{"compound": "CuCl(110)", "system": "ligand transfer Cl* + BBr3 → Br* + BClBr2, which hands Br to a top Cu atom (originally bonded to 3 Cl), 1.60 nm² cell", "method": "HSE06-D3(BJ)//r²SCAN+rVV10", "remark": "r2SCAN+rVV10 missed its lab check on barriers; the whole slab distorted, so it may not be the real surface", "activation energy from the adsorbed state [eV]": 0.74, "E_TS − E_separated reactants [eV]": 0.03, "E_TS − E_intermediate for the reverse step [eV]": 0.11}
{"compound": "HF-modified α-Al2O3(1-102) (1.6 molecules/nm² adsorbed on the bare surface)", "system": "removal of one surface atom as H2O(g), 1.22 nm² cell", "method": "r²SCAN+rVV10", "remark": "not checked against measurements; an upper bound", "E_rem, lowest value among the sites found, any ligands sourced from the surface [eV]": 2.55}
{"compound": "amorphous In-Zn mixed oxide with a molar In-to-Zn ratio of 1:2", "system": "In atom (bonded to 5 O; to 6 O without the defect; 2.50 Å from the defect) at an O vacancy holding one H (charge +1; as H on metal; the missing O was bonded to 2 In and 2 Zn; nearest metals Zn at 2.0 Å, In at 2.1 Å, Zn at 2.1 Å, In at 2.5 Å and Zn at 2.9 Å)", "method": "LAK on r²SCAN geometries", "remark": "such values missed their lab check, which had only other elements; a learned potential made the glass", "¹¹⁵In NMR quadrupolar coupling parameter C_Q [MHz]": 260}
{"compound": "CH3CH2OH on Pt(111)", "method": "r²SCAN+rVV10//rev-vdW-DF2", "remark": "the same calculation in rev-vdW-DF2 missed its lab check on binding energies", "harmonic Gibbs free energy of adsorption at 10 Pa and 200 °C [eV]": 0.33, "harmonic Gibbs free energy of adsorption at 10 Pa and 300 °C [eV]": 0.57, "harmonic Gibbs free energy of adsorption at 10 Pa and 400 °C [eV]": 0.80}
{"compound": "4H-SiC", "system": "substitutional Ga on the Si site neighboring interstitial H (Ga_Si–H_i), 4H polytype, charge -1, spin 1/2, on the quasi-cubic site of Si, about Cs symmetry, nucleus: Ga with 4 C at 1.99 to 2.01 Å, part of the defect, 2.42 Å from the atom with the most spin", "method": "HSE06", "remark": "this charge is never the stable one; the isotropic part lacks core polarization", "⁶⁹Ga principal hyperfine coupling constant (smallest in magnitude) [MHz]": 70.3, "intermediate-magnitude principal value of the ⁶⁹Ga hyperfine tensor [MHz]": 70.5, "largest-magnitude principal value of the ⁶⁹Ga hyperfine tensor [MHz]": 81.7}
{"compound": "amorphous In-Ga mixed oxide with a molar In-to-Ga ratio of 2:1", "system": "O atom (bonded to 3 In at 2.06 to 2.11 Å), defect-free, quenched sample 4", "method": "HSE06 on r²SCAN geometries", "remark": "such values missed their lab check; a learned potential made the glass", "¹⁷O quadrupole coupling C_Q (eQV_zz/h) [MHz]": 2.32}
{"compound": "La2Si2O7 (amorphous)", "system": "one triplet O2 molecule, at one cell's lowest site, centred 1.63 Å from the nearest atom of the undisturbed glass, closest contact O to O 2.64 Å", "method": "PBE0-D3(BJ) on r²SCAN+rVV10 geometries", "remark": "not checked against measurements; a learned potential made the glass; bonds of the glass change; the search can miss sites where the gas takes an electron or reacts", "E(host + dissolved gas) − E(host) − E(free gas) [eV]": 0.65}
{"compound": "rutile TiO2", "space_group": "P42/mnm", "system": "Mg on Ti's site next to interstitial H, charge 0, spin 1/2, about C1 symmetry, nucleus: Mg with 6 O at 2.02 to 2.09 Å, part of the defect, 2.09 Å from the atom with the most spin", "method": "r²SCAN on HSE06 geometries", "remark": "this charge is never the stable one; the isotropic part lacks core polarization", "isotropic hyperfine constant a(²⁵Mg) [MHz]": 2.02, "anisotropic ²⁵Mg hyperfine coupling constant b (A∥ = a + 2b) [MHz]": -0.22}
{"compound": "O-vacancy defect near the interface between Si2N2O and Si(001)", "system": "4.0 Å into the amorphous Si2N2O from interface 1, at a site bonded to 2 Si", "method": "HSE06", "remark": "one site in one model", "net spin magnetic moment in charge state 0 [μB]": 0.00, "nearest Si–Si spacing across the vacancy for q = 0 [Å]": 2.55}
{"compound": "reaction Mo((CH3)3CN)2Cl2* → Mo((CH3)3CN)2Cl* + Cl* on Mo(110) precovered with 9.1 NH per nm²", "system": "1.75 nm² cell", "method": "r²SCAN+rVV10//rev-vdW-DF2", "remark": "the same calculation in rev-vdW-DF2 missed its lab check on clean surfaces' barriers; the layer has a lower arrangement that the search missed; the barrier may be far too high, as the path may not begin at the reactant's lowest pose; no saddle was found on the path", "highest energy on the proposed pathway, relative to the vapor-phase reactant [eV]": -3.64}
{"compound": "initially bare HfN(100), after adsorbing 4.9 F per nm²", "system": "removal of one surface atom as HfF4(g), 0.81 nm² cell", "method": "r²SCAN+rVV10", "remark": "not checked against measurements; an upper bound; r2SCAN+rVV10's magnetism here may be an artefact", "E_rem, lowest value among the sites found, any ligands sourced from the surface [eV]": 6.12}
{"compound": "amorphous In-Ga-Zn-O (In:Ga:Zn = 3:2:1)", "system": "Ga atom (neighbours O at 1.84, 1.85 and 1.93 Å; H at 1.57 Å; nearest metal In at 2.98 Å; 1.57 Å from the defect) at an O vacancy holding one H (charge +1; as H on metal; the missing O was bonded to 1 In and 2 Ga; nearest metals Ga at 1.7 Å, Ga at 2.1 Å, In at 2.5 Å, Ga at 3.0 Å and Zn at 3.6 Å)", "method": "r²SCAN ΔSCF", "remark": "not checked against measurements; a learned potential made the glass; without the cell's charged background, about 0.2 eV higher per unit of positive charge", "Ga 2p core-level binding energy shift relative to the Ga average in the defect-free film [eV]": -0.28}